First-principles data

Within r²SCAN, monoclinic Ba2O18Te3V4 (space group #15) is found to have a DOS effective mass md* of the conduction band of 9.3 m₀, a Nc at 300 K of 7.2e+20 cm^-3, an energy separation between the two lowest conduction bands of 0.00 eV, an effective mass (holes) of 9.5 m₀, a density of states effective mass of holes of 10 m₀ and a Nv at 300 K of 8.5e+20 cm^-3.
monoclinic HfMg2N4Ti (space group #10) was studied in r²SCAN, where its DOS effective mass md* of the conduction band equals 0.69 m₀, its Nc at 300 K equals 1.4e+19 cm^-3, its energy separation between the two lowest conduction bands equals 0.06 eV, its effective mass (holes) equals 0.58 m₀, its density of states effective mass of holes equals 0.88 m₀ and its Nv at 300 K equals 2.1e+19 cm^-3.
trigonal Cl6MnPd (space group #162) was studied in r2SCAN+U+rVV10, where its DOS effective mass md* of the conduction band equals 8.3 m₀, its Nc at 300 K equals 6e+20 cm^-3, its energy separation to the next conduction band of the same spin equals 0.00 eV, its effective mass (holes) equals 35 m₀, its density of states effective mass of holes equals 27 m₀ and its Nv at 300 K equals 3.5e+21 cm^-3.
triclinic Br8CsFe2Sn (space group #1) was studied in r2SCAN+U+rVV10, where its DOS effective mass md* of the conduction band equals 9.4 m₀, its Nc at 300 K equals 7.3e+20 cm^-3, its energy separation to the next conduction band of the same spin equals 0.04 eV, its effective mass (holes) equals 33 m₀, its density of states effective mass of holes equals 12 m₀ and its Nv at 300 K equals 1.1e+21 cm^-3.
Within r2SCAN+rVV10, orthorhombic H6NPSe2 (space group #67) is found to have a DOS effective mass md* of the conduction band of 1.4 m₀, a Nc at 300 K of 4e+19 cm^-3, an energy separation between the two lowest conduction bands of 0.77 eV, an effective mass (holes) of 0.57 m₀, a density of states effective mass of holes of 1.2 m₀ and a Nv at 300 K of 3.3e+19 cm^-3.
C8H10BrNO (space group P-1) was studied in r2SCAN+rVV10, where its DOS effective mass md* of the conduction band equals 3.0 m₀, its Nc at 300 K equals 1.3e+20 cm^-3, its energy separation between the two lowest conduction bands equals 0.10 eV, its effective mass (holes) equals 15 m₀, its density of states effective mass of holes equals 14 m₀ and its Nv at 300 K equals 1.3e+21 cm^-3.
triclinic C11H14CuN4O7 (space group #2) was studied in r2SCAN+rVV10, where its DOS effective mass md* of the conduction band equals 20 m₀, its Nc at 300 K equals 2.2e+21 cm^-3, its energy separation to the next conduction band of the same spin equals 0.86 eV, its density of states effective mass of holes equals 15 m₀, its Nv at 300 K equals 1.4e+21 cm^-3 and its energy separation to the next valence band of the same spin equals 0.18 eV.
Within r2SCAN+rVV10, rhombohedral CeCs4S8Sm3 (space group #166) is found to have a DOS effective mass md* of the conduction band of 0.88 m₀, a Nc at 300 K of 2.1e+19 cm^-3, an energy separation to the next conduction band of the same spin of 0.00 eV, an E_CBM(opposite spin) − E_CBM of 0.02 eV, a density of states effective mass of holes of 15 m₀ and a Nv at 300 K of 1.4e+21 cm^-3.
orthorhombic AsMgO5V (space group #19) was studied in r²SCAN, where its DOS effective mass md* of the conduction band equals 24 m₀, its Nc at 300 K equals 2.9e+21 cm^-3, its energy separation to the next conduction band of the same spin equals 0.00 eV, its effective mass (holes) equals 28 m₀, its density of states effective mass of holes equals 13 m₀ and its Nv at 300 K equals 1.1e+21 cm^-3.
Within r²SCAN, orthorhombic Cu3LiO2 (space group #72) is found to have a DOS effective mass md* of the conduction band of 0.28 m₀, a Nc at 300 K of 3.7e+18 cm^-3, an energy separation between the two lowest conduction bands of 0.36 eV, an effective mass (holes) of 1.1 m₀, a density of states effective mass of holes of 1.5 m₀ and a Nv at 300 K of 4.5e+19 cm^-3.
hexagonal HHoS (space group #187) was studied in r²SCAN, where its DOS effective mass md* of the conduction band equals 0.31 m₀, its Nc at 300 K equals 4.4e+18 cm^-3, its energy separation between the two lowest conduction bands equals 2.24 eV, its effective mass (holes) equals 0.26 m₀, its density of states effective mass of holes equals 0.33 m₀ and its Nv at 300 K equals 4.7e+18 cm^-3.
triclinic Cl8H2PaRb (space group #2) was studied in r2SCAN+rVV10, where its DOS effective mass md* of the conduction band equals 31 m₀, its Nc at 300 K equals 4.3e+21 cm^-3, its energy separation between the two lowest conduction bands equals 0.26 eV, its effective mass (holes) equals 4.6 m₀, its density of states effective mass of holes equals 6.9 m₀ and its Nv at 300 K equals 4.6e+20 cm^-3.
Within r²SCAN, monoclinic CuO7P2Pd (space group #15) is found to have a DOS effective mass md* of the conduction band of 1.9 m₀, a Nc at 300 K of 6.8e+19 cm^-3, an energy separation to the next conduction band of the same spin of 0.00 eV, an E_CBM(opposite spin) − E_CBM of 0.80 eV, an effective mass (holes) of 5.1 m₀ and a density of states effective mass of holes of 4.0 m₀.
Within r2SCAN+U+rVV10, Mn2Ti2O5Br2 (space group I4/mmm) is found to have a DOS effective mass md* of the conduction band of 2.1 m₀, a Nc at 300 K of 7.8e+19 cm^-3, an energy separation to the next conduction band of the same spin of 0.02 eV, an effective mass (holes) of 2.6 m₀, a density of states effective mass of holes of 6.8 m₀ and a Nv at 300 K of 4.5e+20 cm^-3.
monoclinic Fe2I8RbTl (space group #12) was studied in r2SCAN+U+rVV10, where its DOS effective mass md* of the conduction band equals 8.3 m₀, its Nc at 300 K equals 6e+20 cm^-3, its energy separation to the next conduction band of the same spin equals 0.00 eV, its effective mass (holes) equals 3.0 m₀, its density of states effective mass of holes equals 5.2 m₀ and its Nv at 300 K equals 3e+20 cm^-3.
triclinic C6H3CsN2O6 (space group #2) was studied in r2SCAN+rVV10, where its DOS effective mass md* of the conduction band equals 4.8 m₀, its Nc at 300 K equals 2.7e+20 cm^-3, its energy separation between the two lowest conduction bands equals 0.34 eV, its effective mass (holes) equals 6.2 m₀, its density of states effective mass of holes equals 5.2 m₀ and its Nv at 300 K equals 3e+20 cm^-3.
monoclinic F4Li2OV (space group #9) was studied in r2SCAN+U, where its DOS effective mass md* of the conduction band equals 8.0 m₀, its Nc at 300 K equals 5.7e+20 cm^-3, its energy separation to the next conduction band of the same spin equals 0.01 eV, its E_CBM(opposite spin) − E_CBM equals 0.81 eV, its density of states effective mass of holes equals 23 m₀ and its Nv at 300 K equals 2.8e+21 cm^-3.
Within r²SCAN, monoclinic Ca2Li4MgN6Si2 (space group #12) is found to have a DOS effective mass md* of the conduction band of 1.1 m₀, a Nc at 300 K of 2.9e+19 cm^-3, an energy separation between the two lowest conduction bands of 0.44 eV, an effective mass (holes) of 2.2 m₀, a density of states effective mass of holes of 3.9 m₀ and a Nv at 300 K of 1.9e+20 cm^-3.
Within r²SCAN, Na2Dy2B2TeO10 (space group P21/c) is found to have a DOS effective mass md* of the conduction band of 0.70 m₀, a Nc at 300 K of 1.5e+19 cm^-3, an energy separation between the two lowest conduction bands of 0.60 eV, an effective mass (holes) of 16 m₀, a density of states effective mass of holes of 19 m₀ and a Nv at 300 K of 2e+21 cm^-3.
Within r²SCAN, trigonal Ba3O9PuTi2 (space group #164) is found to have a DOS effective mass md* of the conduction band of 8.2 m₀, a Nc at 300 K of 5.9e+20 cm^-3, an energy separation to the next conduction band of the same spin of 0.24 eV, an effective mass (holes) of 17 m₀, a density of states effective mass of holes of 8.3 m₀ and a Nv at 300 K of 6e+20 cm^-3.
monoclinic BCdF6Na (space group #5) was studied in r²SCAN, where its DOS effective mass md* of the conduction band equals 0.67 m₀, its Nc at 300 K equals 1.4e+19 cm^-3, its energy separation between the two lowest conduction bands equals 4.10 eV, its effective mass (holes) equals 3.1 m₀, its density of states effective mass of holes equals 5.5 m₀ and its Nv at 300 K equals 3.3e+20 cm^-3.
monoclinic La4N2O3 (space group #12) was studied in r²SCAN, where its DOS effective mass md* of the conduction band equals 1.3 m₀, its Nc at 300 K equals 3.7e+19 cm^-3, its energy separation between the two lowest conduction bands equals 0.71 eV, its effective mass (holes) equals 2.3 m₀, its density of states effective mass of holes equals 4.0 m₀ and its Nv at 300 K equals 2e+20 cm^-3.
monoclinic Br8InPb2Pu (space group #10) was studied in r2SCAN+rVV10, where its DOS effective mass md* of the conduction band equals 8.4 m₀, its Nc at 300 K equals 6.1e+20 cm^-3, its energy separation to the next conduction band of the same spin equals 0.00 eV, its E_CBM(opposite spin) − E_CBM equals 1.31 eV, its effective mass (holes) equals 1.2 m₀ and its density of states effective mass of holes equals 1.0 m₀.
triclinic Br8NaPuSn2 (space group #2) was studied in r2SCAN+rVV10, where its DOS effective mass md* of the conduction band equals 8.1 m₀, its Nc at 300 K equals 5.7e+20 cm^-3, its energy separation to the next conduction band of the same spin equals 0.01 eV, its E_CBM(opposite spin) − E_CBM equals 1.48 eV, its density of states effective mass of holes equals 19 m₀ and its Nv at 300 K equals 2.1e+21 cm^-3.